Relaxed structures from a DFT study of the aqueous cleavage of the Si-N bond of Si(OPO(OH)2)(OH)2-NHSiH3 (a cluster model of nitride in phosphoric acid) by HF with HCl; 3 further explicit waters, its parts already together

They can include metastable forms and fragments. Learned potentials proposed many of the starting structures.

The reactants' complex (1 Cl, 1 F, 16 H, 1 N, 9 O, 1 P and 2 Si atoms, singlet), relaxed in B3LYP-D4 in a continuum of water:
31
pbc="F F F"
O 2.108 0.203 -2.14
P 1.393 0.98 -1.001
O 0.35 1.985 -1.61
O 2.351 1.679 -0.118
O 0.541 -0.117 -0.241
Si -0.731 -0.392 0.755
O -0.317 -1.472 1.865
O -1.466 0.952 1.219
N -1.923 -1.234 -0.303
Si -1.514 -2.937 -0.897
F 1.889 -0.883 3.05
Cl -1.997 0.548 -2.872
O 2.207 1.389 2.529
O -0.225 2.569 2.931
O 0.567 -1.069 -3.746
H -0.434 1.575 -2.088
H 2.056 0.207 2.802
H 0.534 -1.334 2.375
H -1.048 1.587 1.867
H -2.848 -1.251 0.157
H -2.375 -3.148 -2.074
H -1.834 -3.836 0.223
H -0.08 -2.903 -1.227
H 0.797 -0.929 -4.678
H 1.362 1.862 2.747
H 2.312 1.49 1.541
H -2.066 -0.623 -1.159
H -0.247 3.509 2.685
H -0.572 2.533 3.838
H -0.304 -0.625 -3.622
H 1.514 -0.313 -2.807

The products' complex (1 Cl, 1 F, 16 H, 1 N, 9 O, 1 P and 2 Si atoms, singlet), relaxed in B3LYP-D4 in a continuum of water:
31
pbc="F F F"
O 0.727 2.196 1.387
P 1.458 1.213 0.534
O 1.961 -0.063 1.163
O 2.742 1.859 -0.159
O 0.478 0.84 -0.684
Si 0.368 -0.279 -1.883
O -0.62 -1.48 -1.412
O 1.801 -0.751 -2.435
N -1.984 1.862 1.107
Si -2.476 2.489 -0.541
F -0.378 0.483 -3.072
Cl 0.754 -3.962 -0.199
O 3.209 -1.919 -0.532
O -1.925 -0.986 1.005
O 0.343 -1.847 1.906
H 0.512 -2.618 1.275
H 2.594 2.743 -0.537
H 2.627 -2.696 -0.392
H 2.427 -1.209 -1.794
H -2.09 0.824 1.172
H -2.531 1.313 -1.425
H -1.448 3.465 -0.941
H -3.801 3.11 -0.361
H -0.215 -2.335 -1.103
H 2.939 -1.291 0.175
H -2.712 -1.518 1.207
H -2.523 2.277 1.877
H 1.015 -1.095 1.636
H -1.702 -1.169 0.065
H -0.588 -1.506 1.661
H -0.961 2.049 1.3

An intermediate (1 Cl, 1 F, 16 H, 1 N, 9 O, 1 P and 2 Si atoms, singlet), relaxed in B3LYP-D4 in a continuum of water:
31
pbc="F F F"
O -1.889 2.009 -0.095
P -1.814 0.564 0.267
O -2.339 -0.406 -0.852
O -2.706 0.297 1.516
O -0.374 0.057 0.563
Si 1.186 0.561 0.957
O 1.931 -0.182 2.236
O 1.965 1.556 -0.135
N 1.804 -0.946 -0.129
Si 1.62 -2.608 0.561
F 0.634 1.858 1.888
Cl -0.212 -1.303 -2.751
O -2.578 -2.099 2.478
O 0.961 1.583 -2.71
O -1.008 2.985 -2.253
H -1.644 -0.71 -1.522
H -2.662 -0.645 1.907
H 1.836 0.267 3.09
H 1.429 1.569 -1.839
H 2.79 -0.787 -0.369
H 1.597 -3.55 -0.579
H 0.35 -2.668 1.306
H 2.787 -2.871 1.423
H -1.67 2.88 -2.959
H 1.926 2.499 0.09
H -1.74 -2.503 2.199
H -2.545 -2.104 3.449
H 1.295 -0.924 -1.033
H 0.617 0.661 -2.82
H -0.138 2.369 -2.497
H -1.408 2.592 -1.383

An intermediate (1 Cl, 1 F, 16 H, 1 N, 9 O, 1 P and 2 Si atoms, singlet), relaxed in B3LYP-D4 in a continuum of water:
31
pbc="F F F"
O 0.387 2.979 0.232
P -0.529 1.75 0.387
O -0.755 1.486 1.882
O -1.871 2.066 -0.308
O 0.059 0.514 -0.324
Si 1.282 -0.664 -0.308
O 2.173 0.006 0.984
O 0.989 -2.145 0.356
N 0.305 -1.394 -1.89
Si -1.27 -2.209 -1.538
F 2.47 -0.314 -1.376
Cl 1.47 -1.893 3.414
O -1.313 -0.782 2.698
O -2.158 1.053 -2.615
O 2.72 2.614 1.071
H -3.063 0.744 -2.784
H -2.009 1.68 -1.26
H 2.015 -0.399 1.863
H 1.211 -2.244 1.312
H 0.172 -0.629 -2.563
H -0.978 -3.629 -1.271
H -2.117 -2.081 -2.744
H -1.906 -1.546 -0.385
H 2.657 1.618 1.119
H -1.646 -1.327 1.965
H -0.449 -1.197 2.965
H 0.93 -2.057 -2.365
H -1.022 0.503 2.212
H -1.967 1.685 -3.326
H 1.369 2.894 0.612
H 2.845 2.917 1.984
